First-principles data

Rh40Be19Si21 [#87] by r2SCAN -> center of gravity of the occupied Rh d-projected DOS -4.11 eV